Computed values

compound  system  functional  remark  result
H-terminated Si(111) with 5.2 H per nm² replaced by F  one impact of a neutral 25 eV Ar atom, normal incidence, aimed 0.1 Å from the highest Si atom, on a line passing 0.10 Å from an H 1.5 Å above the top and 0.10 Å from an Si at the top, slab at 0 K, depths below the host's highest atom, negative above it  r2SCAN molecular dynamics  one trajectory, not a mean  depth of the projectile (at 35.3 fs) -1.27 Å; depth of the projectile (at 46.9 fs) -0.67 Å; depth of the projectile (at 114.7 fs) 0.00 Å; depth of the projectile (at 195.7 fs) -0.51 Å; depth of the projectile (at 249.7 fs) -1.72 Å; depth of the projectile (at 291.7 fs) -2.96 Å
(100) face of Si₀.₅Ge₀.₅ with a dimer reconstruction of 2×1 periodicity and one chemisorbed chlorine per dimer atom  one impact of a neutral 25 eV Ar atom, normal incidence, aimed 0.1 Å from the highest Si atom, on a line passing 0.64 Å from an Cl 1.9 Å above the top and 0.10 Å from an Si at the top, slab at 0 K, depths below the host's highest atom, negative above it  r2SCAN molecular dynamics  one trajectory, not a mean  depth of the projectile (at 1.2 fs) -5.56 Å; depth of the projectile (at 7.1 fs) -4.91 Å; depth of the projectile (at 13 fs) -4.26 Å; depth of the projectile (at 19.3 fs) -3.62 Å; depth of the projectile (at 25.6 fs) -3.13 Å; depth of the projectile (at 29.6 fs) -2.95 Å
fluorinated monoclinic HfO₂(1̄11) surface with 18.3 F atoms per nm²  one impact of a neutral 25 eV He atom, projectile launched perpendicular to the surface, aimed to miss fluorine at height 1.0 Å by 1.14 Å and hafnium at depth 0.5 Å by 1.30 Å, 0 K substrate, negative depths lie above the highest host atom  r2SCAN molecular dynamics  the slab is thin for this impact; one trajectory, not a mean  depth of the projectile (at 12.3 fs) 0.26 Å; depth of the projectile (at 14.4 fs) 0.84 Å; depth of the projectile (at 34.6 fs) 4.47 Å; depth of the projectile (at 43.3 fs) 5.88 Å; depth of the projectile (at 107.4 fs) 5.94 Å; depth of the projectile (at 182.8 fs) 4.82 Å
monolayer of WSe2  one impact of a neutral 25 eV Ar atom, incident along the normal, on a line that passes 0.51 Å from Se at the top and 1.48 Å from W 1.7 Å below the top, slab at 0 K, depths below the host's highest atom, negative above it  r2SCAN molecular dynamics  one trajectory, not a mean  depth of the projectile (at 1.2 fs) -3.82 Å; depth of the projectile (at 7.1 fs) -3.17 Å; depth of the projectile (at 13 fs) -2.52 Å; depth of the projectile (at 19.3 fs) -1.88 Å; depth of the projectile (at 27.1 fs) -1.30 Å; depth of the projectile (at 28.8 fs) -1.25 Å
unpassivated a-Al₂O₃  one impact of a neutral 15 eV Ar atom, along the normal, targeting a point 0.1 Å from the highest Al, on a line 0.10 Å from Al 0.5 Å below the top and 1.69 Å from O at the top, slab at 0 K, depths under the host's highest atom (negative = above)  r2SCAN molecular dynamics  one trajectory, not a mean; a learned potential made the glass  depth of the projectile (at 69.5 fs) -1.15 Å; depth of the projectile (at 95.3 fs) -1.55 Å; depth of the projectile (at 121.6 fs) -1.96 Å
α-quartz SiO₂(0001) with a geminal silanol coverage of 9.7 nm⁻² after HCl addition at 5.6 nm⁻²  one impact of a neutral 25 eV Ar atom, normal incidence, aimed 0.1 Å from the highest Si atom, on a line passing 1.22 Å from an Cl 0.6 Å above the top and 0.10 Å from an Si 1.1 Å below the top, slab at 0 K, depths below the host's highest atom, negative above it  r2SCAN molecular dynamics  one trajectory, not a mean  depth of the projectile (at 1.2 fs) -4.02 Å; depth of the projectile (at 7.1 fs) -3.37 Å; depth of the projectile (at 13 fs) -2.72 Å; depth of the projectile (at 19 fs) -2.10 Å; depth of the projectile (at 24.1 fs) -1.64 Å; depth of the projectile (at 26.9 fs) -1.43 Å